First-principles data

We ran BEEF-vdW on rev-vdW-DF2 geometries on an ordered monolayer of the thiol C11H24S (R-SH → RS* + ½ H2, R = undecyl) on clean aluminum (111) surface (molecules packed at 3.63 per nm², 1 to a cell) (remark: not checked against measurements; a thicker slab binds a little more weakly) and found that its energy change per molecule on reaction of the gas with the uncoated surface (negative if energy is released) is -1.82 eV.
When an ordered monolayer of the thiol C11H25NS (R-SH → RS* + ½ H2, R = 11-aminoundecyl) on clean tantalum (110) surface (molecules packed at 5.21 per nm², 2 to a cell) is calculated with r2SCAN+rVV10 on rev-vdW-DF2 geometries (remark: not checked against measurements), the energy change per molecule on reaction of the gas with the uncoated surface (negative if energy is released) is -3.88 eV and the WF of the uncoated surface is 5.02 eV.
We ran BEEF-vdW on rev-vdW-DF2 geometries on an ordered monolayer of the thiol C18H38S (R-SH → RS* + H*, R = octadecyl, H* on a surface anion) on pristine (1-102) face of the α polymorph of Al2O3 (molecules packed at 4.11 per nm², 1 to a cell) (remark: not checked against measurements) and found that its energy change per molecule on reaction of the gas with the uncoated surface (negative if energy is released) is -2.10 eV.
We ran rev-vdW-DF2 on an ordered monolayer of the alcohol C4H10O (R-OH → RO* + H*, R = butyl, H* on a surface anion) on bare tetragonal SrTiO3(001), SrO-ended (molecules packed at 4.95 per nm², 3 to a cell) (remark: not checked against measurements) and found that its energy change per molecule on reaction of the gas with the uncoated surface (negative if energy is released) is -1.45 eV and its reaction energy per unit area relative to the uncoated surface and gas-phase molecules (negative = favorable) is -7.2 eV/nm².